DFT results

Crystal	Symmetry	Case	Functional	Remark	Result
Mg3MnIr2	Fd-3m	recoil-free γ-ray resonance absorption by iridium-193	r2SCAN meta-GGA	-	Mössbauer quadrupole splitting of iridium -1.39 mm/s; Ir-site V_zz -8.97 ×10²¹ V/m²; EFG asymmetry (Ir) 0.21
Na3Cd2AsO6	C2/m	Cd on Na's site, site 2a at 0 0 0, in the growth that favours it most	r2SCAN with HSE06 band edges	further charges may be stable	defect formation energy at mid-gap -0.69 eV
TlLaSnBr6	P-31c	-	HSE06 hybrid DFT	-	computed E_g (direct) 3.85 eV; computed E_g^SOC 3.48 eV; computed minimum vertical band gap in the presence of SOC 3.52 eV
CoNi2Cu	R-3m	-	r2SCAN + SOC	-	μ_orb of Co (spins ∥ a) 0.078 μB